Calculated properties

monoclinic hafnium oxide [#14], Sn–C complex (Sn$_{Hf}$–C$_{O}$), on O bonded to 3 Hf at 2.08 Å on average, magnetization 0 μB per cell at charge +2 and 1 μB per cell at charge +1, not the lowest-energy form at charge +2 by hybrid DFT (HSE06) (remark: a lower electronic state was found; one charge is never the lowest (negative U); the host also self-traps holes; such values missed their lab check) → emission bandwidth at 0 K for hole capture by a center of charge +1 0.52 eV